* tetragonal TaSbS₅ [I4mm]: DFT (r2SCAN) (remark: doubtful: it includes the strain energy of another functional's geometry) formation energy -0.09 eV atom⁻¹
* tetragonal ordered Sn₀.₁₂₅Ge₀.₁₂₅Si₀.₇₅ [P4̄2m]: PBE0 calculated direct band gap 1.441 eV